Computed values

At the PBE+D3(BJ) level, a (100)-oriented beta-AlGaO3 surface (5.9 Å thick layer) (remark: doubtful: it includes the strain energy of another functional's geometry) shows a surface energy of 0.89 J/m2.

According to GGA-PBEsol, PdTe2 (Pa-3) has a computed gap between filled and empty levels of 0.089 eV.